According to PBEsol, ordered Cs<sub>1.5</sub>Rb<sub>0.5</sub>AuP (Pm, #6) has an aggregate shear-wave velocity V<sub>S</sub> of 1.074 km s⁻¹ and a Debye temperature from elastic constants of 112.4 K.
At the PBEsol level, Zr<sub>4</sub>TiCu intermetallic (P4/mmm, #123) shows a C<sub>33</sub> of 130.7 GPa, a C<sub>44</sub> of 52.90 GPa, a direction-averaged Drude plasma frequency of 3.751 eV, a Drude ħω_p (ab-plane component) of 3.993 eV, an intraband plasma frequency ω<sub>p</sub> (E ∥ c) of 3.211 eV and a directionally averaged resistivity–mean free path product of 10.85 10⁻¹⁶ Ω m².